1. free-standing SnO2(001) (α-PbO2-type parent phase, Pbcn, No. 60, thickness of 4 cation layers), Miller indices referred to a 4.7 × 5.7 × 5.2 Å cell, clean surface: r²SCAN+rVV10 (remark: not checked against measurements; it may have no barrier to the lower form; only metastable) mean bond length of O bound to 2 cations (at the surface) 1.98 Å, mean Bader charge of O bound to 2 cations (at the surface) -1.19 e, mean bond length of O bound to 3 cations (at the surface) 2.13 Å, mean Bader charge of O bound to 3 cations (at the surface) -1.27 e
2. a free-standing (011) film of 3 cation layers cut from non-polar orthorhombic (Pbcn) HfO2, indexed on a 4.9 × 5.7 × 5.2 Å cell, bare: r²SCAN+rVV10 (remark: not checked against measurements; it may have no barrier to the lower form; only metastable) mean bond length of O bound to 2 cations (at the face with the lower vacuum level) 1.97 Å, mean Bader charge of O bound to 2 cations (at the face with the lower vacuum level) -1.23 e, mean bond length of O bound to 3 cations (at the face with the lower vacuum level) 2.10 Å, mean Bader charge of O bound to 3 cations (at the face with the lower vacuum level) -1.31 e